- AgLiNb$_{2}$O$_{6}$ [R3]: optB88-vdW (remark: doubtful) m$_{e}$* 1.34 m_0
- MgSiO$_{3}$ (magnesium metasilicate) [C2/m]: revPBE+D3(BJ) formation energy -2.7 eV atom⁻¹ [lab value: MgSiO3 (phase not stated): formation enthalpy -370.2 kcal/mol (298 K)]
- V$_{6}$O$_{7}$F$_{5}$ [C2]: PET-OMat-S (machine-learned potential) volume 11 Å^3/atom
- MnFe2Ni9 [Cmmm]: MACE-MPA-0 (machine-learned potential) volume 11 Å^3/atom
- Pb$_{5}$S$_{2}$Se$_{2}$Te [I-4m2]: HSE03 calculated band-gap energy 0.5 eV
- CuCo$_{6}$Ni$_{5}$ [P3m1]: r²SCAN mean density of states in a window of roughly ±0.4 eV centred on E$_{F}$ 0.851 states/eV per atom, spin polarisation in the vicinity of the Fermi level -66.57 %, maximum site-projected spin moment 1.960 Bohr magnetons
- rock-salt molybdenum monocarbide: SevenNet-0 (machine-learned potential) volume 10 Å^3/atom
- ZrPtS$_{2}$Se$_{2}$ [P2/m]: LDA formation energy -1.0 eV atom⁻¹